With PBEsol, we obtain for Ir2InCd (space group P4/mmm) a single-crystal elastic constant C13 of 169.3 GPa, a single-crystal elastic constant C33 of 241.0 GPa, a single-crystal elastic constant C44 of 111.8 GPa, a Poisson's ratio (Voigt–Reuss–Hill average) of 0.335, an isotropic aggregate VP of 4.336 km s⁻¹ and a vt (polycrystal) of 2.163 km s⁻¹. With HSE06, we obtain for NiAuPb2 (space group P-3m1) a single-crystal elastic constant C13 of 63.48 GPa, a single-crystal elastic constant C33 of 136.4 GPa, a single-crystal elastic constant C44 of 32.03 GPa, a Poisson's ratio (Voigt–Reuss–Hill average) of 0.348, an isotropic aggregate VP of 2.922 km s⁻¹ and a vt (polycrystal) of 1.411 km s⁻¹. Calculations on VMoP2 (space group P-3m1) with PBEsol yield a single-crystal elastic constant C13 of 160.3 GPa, a single-crystal elastic constant C33 of 458.5 GPa, a single-crystal elastic constant C44 of 240.7 GPa, a direction-averaged ωp of 4.152 eV, an ab-plane unscreened plasma frequency of 3.731 eV and a c-axis unscreened plasma energy of 4.886 eV. Calculations on Ti2Rh2BiAs (space group P-4m2) with HSE06 yield a single-crystal elastic constant C13 of 127.4 GPa, a single-crystal elastic constant C33 of 226.9 GPa, a single-crystal elastic constant C44 of 60.30 GPa, a Poisson's ratio (Voigt–Reuss–Hill average) of 0.341, an isotropic aggregate VP of 5.141 km s⁻¹ and a vt (polycrystal) of 2.524 km s⁻¹. With PBEsol, we obtain for HfRh2Pd (space group P4/mmm) a single-crystal elastic constant C13 of 181.4 GPa, a single-crystal elastic constant C33 of 334.1 GPa, a single-crystal elastic constant C44 of 149.8 GPa, a direction-averaged ωp of 5.401 eV, an ab-plane unscreened plasma frequency of 5.506 eV and a c-axis unscreened plasma energy of 5.186 eV. Calculations on CsNaCdS2 (space group I-4m2) with LDA+U yield a single-crystal elastic constant C13 of 16.94 GPa, a single-crystal elastic constant C33 of 39.31 GPa, a single-crystal elastic constant C44 of 11.55 GPa, a Poisson's ratio (Voigt–Reuss–Hill average) of 0.271, an isotropic aggregate VP of 3.387 km s⁻¹ and a vt (polycrystal) of 1.897 km s⁻¹. Calculations on Sr2ZrTiN4 (space group P4mm) with PBEsol yield a single-crystal elastic constant C13 of 78.37 GPa, a single-crystal elastic constant C33 of 176.1 GPa, a single-crystal elastic constant C44 of 53.32 GPa and a Poisson's ratio (Voigt–Reuss–Hill average) of 0.320. With PBEsol, we obtain for Zr2TiAuN (space group P4/mmm) a single-crystal elastic constant C13 of 102.1 GPa, a single-crystal elastic constant C33 of 345.0 GPa, a single-crystal elastic constant C44 of 72.52 GPa, a maximum local spin moment of 0.300 μB, a Poisson's ratio (Voigt–Reuss–Hill average) of 0.292 and an isotropic aggregate VP of 5.682 km s⁻¹. With LDA, we obtain for KLi2LaP2 (space group P-3m1) a single-crystal elastic constant C13 of 20.59 GPa, a single-crystal elastic constant C33 of 48.38 GPa, a single-crystal elastic constant C44 of 25.96 GPa, a Poisson's ratio (Voigt–Reuss–Hill average) of 0.186, an isotropic aggregate VP of 4.966 km s⁻¹ and a vt (polycrystal) of 3.085 km s⁻¹. Calculations on SrCa2Sb2 (space group P-3m1) with PBEsol yield a single-crystal elastic constant C13 of 24.79 GPa, a single-crystal elastic constant C33 of 33.87 GPa, a single-crystal elastic constant C44 of 25.66 GPa, a Poisson's ratio (Voigt–Reuss–Hill average) of 0.276, an isotropic aggregate VP of 3.768 km s⁻¹ and a vt (polycrystal) of 2.097 km s⁻¹. Calculations on Sc2In3Ga3N8 (space group P3m1) with PBEsol yield a single-crystal elastic constant C13 of 106.6 GPa, a single-crystal elastic constant C33 of 247.8 GPa, a single-crystal elastic constant C44 of 53.41 GPa, a Poisson's ratio (Voigt–Reuss–Hill average) of 0.324, an isotropic aggregate VP of 6.367 km s⁻¹ and a vt (polycrystal) of 3.250 km s⁻¹. Calculations on Ba2Sr2As2O (space group I4/mmm) with PBEsol yield a single-crystal elastic constant C13 of 22.99 GPa, a single-crystal elastic constant C33 of 86.73 GPa, a single-crystal elastic constant C44 of 22.03 GPa, a Poisson's ratio (Voigt–Reuss–Hill average) of 0.241, an isotropic aggregate VP of 4.144 km s⁻¹ and a vt (polycrystal) of 2.421 km s⁻¹. Calculations on HgSbAs (space group P3m1) with rev-vdW-DF2 yield a single-crystal elastic constant C13 of 17.24 GPa, a single-crystal elastic constant C33 of 22.61 GPa, a single-crystal elastic constant C44 of 14.39 GPa, a Poisson's ratio (Voigt–Reuss–Hill average) of 0.264, an isotropic aggregate VP of 2.304 km s⁻¹ and a vt (polycrystal) of 1.305 km s⁻¹. Calculations on KBiF4 (space group I41/amd) with PBEsol yield a single-crystal elastic constant C13 of 47.32 GPa, a single-crystal elastic constant C33 of 120.1 GPa, a single-crystal elastic constant C44 of 25.45 GPa, a Poisson's ratio (Voigt–Reuss–Hill average) of 0.326, an isotropic aggregate VP of 4.188 km s⁻¹ and a vt (polycrystal) of 2.131 km s⁻¹. Calculations on LiCuGa2Se4 (space group I-42m) with PBEsol yield a single-crystal elastic constant C13 of 43.82 GPa, a single-crystal elastic constant C33 of 76.26 GPa, a single-crystal elastic constant C44 of 29.86 GPa, a Poisson's ratio (Voigt–Reuss–Hill average) of 0.312, an isotropic aggregate VP of 4.171 km s⁻¹ and a vt (polycrystal) of 2.179 km s⁻¹. Calculations on MgCdZn4O6 (space group P3m1) with PBEsol yield a single-crystal elastic constant C13 of 100.6 GPa, a single-crystal elastic constant C33 of 201.6 GPa, a single-crystal elastic constant C44 of 27.62 GPa, a Poisson's ratio (Voigt–Reuss–Hill average) of 0.379, an isotropic aggregate VP of 5.657 km s⁻¹ and a vt (polycrystal) of 2.494 km s⁻¹. With PBEsol, we obtain for AcZn2PN4 (space group I-42m) a single-crystal elastic constant C13 of 123.3 GPa, a single-crystal elastic constant C33 of 177.4 GPa, a single-crystal elastic constant C44 of 84.17 GPa, a Poisson's ratio (Voigt–Reuss–Hill average) of 0.303, an isotropic aggregate VP of 5.861 km s⁻¹ and a vt (polycrystal) of 3.115 km s⁻¹. Calculations on KLiBeTe2 (space group P3m1) with vdW-DF3-opt2 yield a single-crystal elastic constant C13 of 14.61 GPa, a single-crystal elastic constant C33 of 53.81 GPa, a single-crystal elastic constant C44 of 17.78 GPa, a Poisson's ratio (Voigt–Reuss–Hill average) of 0.271, an isotropic aggregate VP of 3.573 km s⁻¹ and a vt (polycrystal) of 2.004 km s⁻¹. Calculations on Cd2HgZn2S5 (space group R3m) with PBEsol yield a single-crystal elastic constant C13 of 46.61 GPa, a single-crystal elastic constant C33 of 121.3 GPa, a single-crystal elastic constant C44 of 18.14 GPa, a Poisson's ratio (Voigt–Reuss–Hill average) of 0.353, an isotropic aggregate VP of 4.215 km s⁻¹ and a vt (polycrystal) of 2.006 km s⁻¹. With r2SCAN, we obtain for TiCu3Al2 (space group P4/mmm) a single-crystal elastic constant C13 of 118.2 GPa, a single-crystal elastic constant C33 of 176.7 GPa, a single-crystal elastic constant C44 of 111.5 GPa, a maximum local spin moment of 0.719 μB, a Poisson's ratio (Voigt–Reuss–Hill average) of 0.279 and an isotropic aggregate VP of 6.214 km s⁻¹. Calculations on Li2SnI6 (space group R-3) with rVV10 yield a single-crystal elastic constant C13 of 9.57 GPa, a single-crystal elastic constant C33 of 26.96 GPa, a single-crystal elastic constant C44 of 5.92 GPa and a Poisson's ratio (Voigt–Reuss–Hill average) of 0.293. With rev-vdW-DF2, we obtain for In2SeBr4 (space group I4/mmm) a single-crystal elastic constant C13 of 8.97 GPa, a single-crystal elastic constant C33 of 20.28 GPa, a single-crystal elastic constant C44 of 6.32 GPa, a Poisson's ratio (Voigt–Reuss–Hill average) of 0.291, an isotropic aggregate VP of 2.358 km s⁻¹ and a vt (polycrystal) of 1.281 km s⁻¹. Calculations on Ta2AuAl (space group P4/mmm) with HSEsol yield a single-crystal elastic constant C13 of 144.0 GPa, a single-crystal elastic constant C33 of 289.9 GPa, a single-crystal elastic constant C44 of 129.4 GPa, a Poisson's ratio (Voigt–Reuss–Hill average) of 0.313, an isotropic aggregate VP of 4.582 km s⁻¹ and a vt (polycrystal) of 2.391 km s⁻¹. Calculations on AlPSe4 (space group I-4) with PBEsol yield a single-crystal elastic constant C13 of 21.14 GPa, a single-crystal elastic constant C33 of 35.52 GPa, a single-crystal elastic constant C44 of 23.73 GPa, a Poisson's ratio (Voigt–Reuss–Hill average) of 0.234, an isotropic aggregate VP of 3.140 km s⁻¹ and a vt (polycrystal) of 1.849 km s⁻¹.